DFT results

* amorphous InGaZnO_x (In/Ga/Zn molar ratio 1/4/1), Ga atom (bonded to 5 O at 1.91 to 2.04 Å), defect-free, melt-quenched sample 5: HSE06 on r²SCAN geometries (remark: such values missed their lab check; a learned potential made the glass) nuclear quadrupole coupling constant C_Q of ⁷¹Ga -11.7 MHz
* amorphous Ga-Zn oxide (Ga:Zn = 1:1), Ga atom (bonded to 4 O at 1.82 to 1.90 Å) (the lower in coupling of 2 such), defect-free, quenched sample 7: HSE06 on r²SCAN geometries (remark: such values missed their lab check; a learned potential made the glass) nuclear quadrupole coupling constant C_Q of ⁷¹Ga 22.6 MHz
* amorphous Ga-Zn oxide (Ga:Zn = 5:1), Ga atom (bonded to 4 O; 2.28 Å from the defect) at an O vacancy holding one H (charge -1; as H on metal; the missing O was bonded to 3 Ga; nearest metals Ga at 1.5 Å, Ga at 1.5 Å, Ga at 1.8 Å, Ga at 3.3 Å and Ga at 3.5 Å): HSE06 on r²SCAN geometries (remark: such values missed their lab check; a learned potential made the glass; metals trap two of the electrons) nuclear quadrupole coupling constant C_Q of ⁷¹Ga 14.1 MHz
* amorphous InGaZnO_x (In/Ga/Zn molar ratio 2/1/2), Ga atom (bonded to 5 O; 3.19 Å from the defect) at interstitial H (charge -1; as a hydroxyl; nearest metals Ga at 2.3 Å, Ga at 2.5 Å, Ga at 2.6 Å, Zn at 2.6 Å and In at 2.6 Å): r²SCAN (remark: such values missed their lab check; a learned potential made the glass; metals trap two of the electrons, and in HSE06 such forms are almost never as stable as charge +1; includes a lasting rearrangement of the glass) nuclear quadrupole coupling constant C_Q of ⁷¹Ga -16.2 MHz, asymmetry parameter of the nuclear quadrupole interaction 0.59
* amorphous indium gallium oxide with an atomic In:Ga ratio of 1:5, Ga atom (bonded to 4 O at 1.81 to 1.95 Å), defect-free, melt-quenched sample 8: r²SCAN (remark: such values missed their lab check; a learned potential made the glass) nuclear quadrupole coupling constant C_Q of ⁷¹Ga 19.3 MHz, asymmetry parameter of the nuclear quadrupole interaction 0.83
* amorphous gallium zinc oxide with an atomic Ga:Zn ratio of 2:1, Ga atom (bonded to 4 O; 3.36 Å from the defect) at an O vacancy holding one H (charge +1; as H on metal; the missing O was bonded to 3 Ga; nearest metals Ga at 1.8 Å, Ga at 1.9 Å, Ga at 2.8 Å, Ga at 3.5 Å and Ga at 3.7 Å): HSE06 on r²SCAN geometries (remark: such values missed their lab check; a learned potential made the glass; includes a lasting rearrangement of the glass) nuclear quadrupole coupling constant C_Q of ⁷¹Ga 15.0 MHz
* amorphous Ga2O3, Ga atom (bonded to 5 O at 1.88 to 2.01 Å), defect-free, quenched sample 8: HSE06 on r²SCAN geometries (remark: such values missed their lab check; a learned potential made the glass; the sign means little, as η is near 1) nuclear quadrupole coupling constant C_Q of ⁷¹Ga -18.8 MHz
* amorphous In-Ga-Zn oxide (In:Ga:Zn = 3:2:1), Ga atom (bonded to 4 O; 3.01 Å from the defect) at an O vacancy (charge 0; the missing O was bonded to 3 In; nearest metals In at 1.7 Å, In at 2.0 Å, In at 2.3 Å, Ga at 3.0 Å and Ga at 3.5 Å): LAK on r²SCAN geometries (remark: such values missed their lab check; a learned potential made the glass) nuclear quadrupole coupling constant C_Q of ⁷¹Ga -14.3 MHz
* amorphous InGaZnO_x (In/Ga/Zn molar ratio 2/3/1), Ga atom (bonded to 5 O; 3.62 Å from the defect) (the lower in coupling of 2 such) at an O vacancy (charge 0; the missing O was bonded to 1 In and 2 Ga; nearest metals In at 1.3 Å, Ga at 1.8 Å, Ga at 2.4 Å, In at 3.3 Å and Zn at 3.5 Å): LAK on r²SCAN geometries (remark: such values missed their lab check; a learned potential made the glass) nuclear quadrupole coupling constant C_Q of ⁷¹Ga -10.7 MHz
* amorphous indium gallium oxide with an atomic In:Ga ratio of 1:2, Ga atom (bonded to 4 O; 3.11 Å from the defect) at interstitial H (charge +1; as a hydroxyl; nearest metals Ga at 2.4 Å, In at 2.6 Å, In at 2.7 Å, In at 2.9 Å and Ga at 3.1 Å): HSE06 on r²SCAN geometries (remark: such values missed their lab check; a learned potential made the glass) nuclear quadrupole coupling constant C_Q of ⁷¹Ga -25.2 MHz
* amorphous gallium zinc oxide with an atomic Ga:Zn ratio of 1:5, Ga atom (bonded to 4 O and 1 H; to 4 O without the defect; 1.78 Å from the defect) at interstitial H (charge -1; as H on metal; nearest metals Zn at 1.7 Å, Ga at 1.8 Å, Zn at 2.2 Å, Zn at 3.0 Å and Zn at 3.1 Å): LAK on r²SCAN geometries (remark: such values missed their lab check; a learned potential made the glass; usually not the lowest form at this charge; the sign means little, as η is near 1) nuclear quadrupole coupling constant C_Q of ⁷¹Ga -6.9 MHz
* amorphous InGaZnO_x (In/Ga/Zn molar ratio 1/2/1), Ga atom (bonded to 5 O; 3.54 Å from the defect) at interstitial H (charge -1; as a hydroxyl; nearest metals Zn at 2.3 Å, Zn at 2.4 Å, Ga at 2.6 Å, Zn at 2.8 Å and Ga at 3.1 Å): LAK on r²SCAN geometries (remark: such values missed their lab check; a learned potential made the glass; metals trap two of the electrons, and in HSE06 such forms are almost never as stable as charge +1) nuclear quadrupole coupling constant C_Q of ⁷¹Ga 19.6 MHz
* amorphous indium gallium oxide with an atomic In:Ga ratio of 3:1, Ga atom (bonded to 5 O; 2.45 Å from the defect) at an O vacancy holding one H (charge +1; as H on metal; the missing O was bonded to 3 In and 1 Ga; nearest metals In at 2.1 Å, In at 2.1 Å, Ga at 2.4 Å, In at 2.6 Å and In at 3.6 Å): r²SCAN (remark: such values missed their lab check; a learned potential made the glass) nuclear quadrupole coupling constant C_Q of ⁷¹Ga 38.0 MHz, asymmetry parameter of the nuclear quadrupole interaction 0.13
* amorphous gallium zinc oxide with an atomic Ga:Zn ratio of 1:2, Ga atom (bonded to 4 O; 3.71 Å from the defect) at interstitial H (charge -1; as H on metal; nearest metals Zn at 1.7 Å, Ga at 1.7 Å, Ga at 2.7 Å, Zn at 2.8 Å and Zn at 3.1 Å): HSE06 on r²SCAN geometries (remark: such values missed their lab check; a learned potential made the glass; usually not the lowest form at this charge) nuclear quadrupole coupling constant C_Q of ⁷¹Ga 14.2 MHz
* amorphous In-Ga-Zn oxide (In:Ga:Zn = 1:3:6), Ga atom (bonded to 4 O; 3.54 Å from the defect) at an O vacancy holding one H (charge +1; as H on metal; the missing O was bonded to 1 Ga and 3 Zn; nearest metals Ga at 1.7 Å, Zn at 2.0 Å, Zn at 2.1 Å, Zn at 2.6 Å and Zn at 3.4 Å): r²SCAN (remark: such values missed their lab check; a learned potential made the glass) nuclear quadrupole coupling constant C_Q of ⁷¹Ga 14.3 MHz, asymmetry parameter of the nuclear quadrupole interaction 0.87
* amorphous indium gallium oxide with an atomic In:Ga ratio of 1:1, Ga atom (neighbours O at 1.95, 1.95, 1.97 and 1.97 Å; H at 1.55 Å; nearest metal In at 2.82 Å; 1.55 Å from the defect) at interstitial H (charge -1; as H on metal; nearest metals Ga at 1.5 Å, In at 2.0 Å, In at 2.8 Å, Ga at 3.1 Å and In at 3.5 Å): LAK on r²SCAN geometries (remark: such values missed their lab check; a learned potential made the glass; usually not the lowest form at this charge) nuclear quadrupole coupling constant C_Q of ⁷¹Ga -30.2 MHz, asymmetry parameter of the nuclear quadrupole interaction 0.63
* amorphous InGaZnO_x (In/Ga/Zn molar ratio 5/1/3), Ga atom (neighbours O at 1.89, 1.91, 1.98 and 2.11 Å; H at 1.61 Å; nearest metal In at 2.99 Å; 1.61 Å from the defect) at an O vacancy with one H 3.8 Å away (charge -1; as H on metal; the missing O was bonded to 1 Ga and 2 Zn; the metals nearest to the vacant site are In at 1.6 Å, In at 1.8 Å, Zn at 1.9 Å, Zn at 3.5 Å and In at 3.6 Å): HSE06 on r²SCAN geometries (remark: such values missed their lab check; a learned potential made the glass; it may ionize in a larger cell; metals trap two of the electrons, and in HSE06 such forms are almost never as stable as charge +1) nuclear quadrupole coupling constant C_Q of ⁷¹Ga 10.5 MHz, asymmetry parameter of the nuclear quadrupole interaction 0.80
* amorphous indium gallium oxide with an atomic In:Ga ratio of 2:1, Ga atom (bonded to 4 O; to 5 O without the defect; 2.64 Å from the defect) at interstitial H (charge -1; as H on metal; nearest metals Ga at 1.5 Å, In at 2.5 Å, Ga at 2.6 Å, Ga at 3.1 Å and In at 3.4 Å): HSE06 on r²SCAN geometries (remark: such values missed their lab check; a learned potential made the glass; usually not the lowest form at this charge; includes a lasting rearrangement of the glass) nuclear quadrupole coupling constant C_Q of ⁷¹Ga 30.3 MHz